Calculated properties

rMS-RPBEl predicts that Sb<sub>Se</sub> (site 2 of 4) in MoWTa<sub>2</sub>Se<sub>8</sub> in P-6m2, hexagonal (sublattice concentration 1/32) (remark: doubtful: it includes the strain energy of another functional's geometry) has a substitutional energy of 2.0 eV.
SevenNet-l3i5 (machine-learned potential) predicts that I<sub>Te</sub> (site 1 of 2) in BiIn<sub>4</sub>Te<sub>3</sub> in I4/mmm, tetragonal (sublattice concentration 1/12) has a substitutional energy of -0.3 eV.
HSE06 predicts that Hg<sub>In</sub> (next to 1 As and 3 P) in GaIn<sub>2</sub>P<sub>2</sub>As in Cm, monoclinic (sublattice concentration 1/12) (remark: doubtful: it includes the strain energy of another functional's geometry) has a substitutional energy of 1.8 eV.
MS1 gives Pt<sub>Ir</sub> in Al<sub>2</sub>IrV in Fm-3m, cubic (sublattice concentration 1/8) (remark: doubtful: it includes the strain energy of another functional's geometry) a substitutional energy of -0.6 eV.
PBEsol gives Cl substituting for F (5-fold site) in Rb2CuF5 in P4/mmm (1 in 20) a substitutional energy of 1.8 eV.
HSE06 gives In<sub>Ga</sub> in GaZr<sub>4</sub>Si in I422, tetragonal (sublattice concentration 1/4) a substitutional energy of 1.2 eV.
optB88-vdW predicts that Pb<sub>Sb</sub> in PtSr<sub>2</sub>NSb in P4/mmm, tetragonal (sublattice concentration 1/6) (remark: doubtful: it includes the strain energy of another functional's geometry) has a substitutional energy of 1.1 eV.
PBEsol gives Co<sub>Ti</sub> (11-fold site) in Ti in P6/mmm, hexagonal (sublattice concentration 1/36) a substitutional energy of 0.0 eV.
r²SCAN+D4 predicts that S<sub>O</sub> (4-fold site) in ThLi<sub>2</sub>Rb<sub>2</sub>O<sub>4</sub> in C2/m, monoclinic (sublattice concentration 1/16) (remark: doubtful: it includes the strain energy of another functional's geometry) has a substitutional energy of 1.9 eV.
r²SCAN gives Fe<sub>Ru</sub> in AgRuF<sub>6</sub> in P-31c, trigonal (sublattice concentration 1/6) a substitutional energy of -0.5 eV.
SevenNet-0 (machine-learned potential) predicts that N<sub>O</sub> in GaSc<sub>3</sub>O in Pm-3m, cubic (sublattice concentration 1/7) has a substitutional energy of 1.8 eV.
r²SCAN predicts that Bi substituting for Se (4-fold site) in Sr2SnSe4 in Ama2 (1 in 16) has a substitutional energy of 2.8 eV.
HSE06 predicts that Si<sub>Al</sub> in Sn<sub>3</sub>AlZr<sub>5</sub> in P6<sub>3</sub>/mcm, hexagonal (sublattice concentration 1/4) has a substitutional energy of -1.2 eV.
PBEsol predicts that Mo substituting for Sn in alpha-Sn in Fd-3m (1 in 32) has a substitutional energy of 3.6 eV.
BLYP+D3(BJ) predicts that Si substituting for Sb (site 1 of 3) in In2Ga3AlSb6 in P-4m2 (1 in 12) (remark: doubtful: it includes the strain energy of another functional's geometry) has a substitutional energy of 0.9 eV.
optB88-vdW gives Nb<sub>Ti</sub> in AlWTi<sub>2</sub> in Fm-3m, cubic (sublattice concentration 1/16) (remark: doubtful: it includes the strain energy of another functional's geometry) a substitutional energy of 0.3 eV.